| Compound | Case | Theory | Remark | (+1/0) charge transition level above the VBM of amorphous ZrO₂ [eV] |
|---|---|---|---|---|
| H-decorated O vacancy near the interface of amorphous ZrO₂ on amorphous Al₂O₃ | distance from interface 1 into the amorphous Al₂O₃: 0.9 Å | TASK | one site in one model; a nearby site is lower; a lower state of another sort isn't counted; the same calculation in HSE06 missed its lab check | 4.33 |